DFT results

Task: estimate the HSEsol+SOC result for CaI$_2$ [Pnma].
Answer: theoretical VBM–CBM gap 4.26 eV
When CaI2 (P-3m1) is measured, the band gap is 6.0 eV.

Task: estimate the BEEF-vdW result for MgZn6Se5Te2 [R3m] (+1.6% biaxial strain in the (0001) plane).
Answer: theoretical VBM–CBM gap 0.43 eV

Q: What does mBEEF give for Nb$_4$CuTe$_8$ [F$\bar{4}$3m]?
A: The theoretical VBM–CBM gap is 0.00 eV.

Q: What does HSE12 give for Ca$_2$OsBiO$_6$ [R$\bar{3}$] (-3% biaxial strain in the (0001) plane, other dimensions held)?
A: The theoretical VBM–CBM gap is 1.87 eV.

Task: estimate the rev-vdW-DF2 result for AlAsSiS [P3m1] (+1% biaxial strain in the (0001) plane).
Answer: theoretical VBM–CBM gap 0.98 eV

Task: estimate the HSE03 result for AgTbLa2 [Imm2] (remark: not the ground state).
Answer: theoretical VBM–CBM gap 0.00 eV

Q: What does HSEsol give for Ga$_3$AsSb$_2$ [Cm]?
A: The theoretical VBM–CBM gap is 0.00 eV.

Task: estimate the HSE06 result for Sn2CuO3 [P21/m].
Answer: theoretical VBM–CBM gap 0.00 eV

Task: estimate the PBEsol result for Cd3ZnS4 [P-43m].
Answer: theoretical VBM–CBM gap 1.20 eV

Q: What does LDA give for BaSrSe2O8 [P-3m1]?
A: The theoretical VBM–CBM gap is 3.83 eV.

Q: What does r2SCAN give for Ru$_3$CoCu$_6$Al$_2$ [Cm]?
A: The theoretical VBM–CBM gap is 0.00 eV.

Task: estimate the optPBE-vdW result for InSb$_4$Se$_7$ [P$\bar{3}$m1] (on the lattice of InSb4Te7).
Answer: theoretical VBM–CBM gap 0.00 eV

Q: What does HSE06+D3 give for C$_4$H$_{10}$F$_4$SiS$_2$ [P2$_1$/c] (on the lattice of C4H10F4GeS2)?
A: The theoretical VBM–CBM gap is 6.70 eV.

Task: estimate the WC result for Y$_3$PdLi$_2$ [P4/mmm].
Answer: theoretical VBM–CBM gap 0.00 eV

Task: estimate the BEEF-vdW result for A15 V$_3$Al (+0.5% biaxial strain in the (001) plane).
Answer: theoretical VBM–CBM gap 0.00 eV
Experimentally, unstrained V3Al (A15, Pm-3n) has a band gap of 0 eV (a metal, no gap).

Q: What does BEEF-vdW give for ZnHg$_3$Te$_4$ [P$\bar{4}$3m]?
A: The theoretical VBM–CBM gap is 0.00 eV.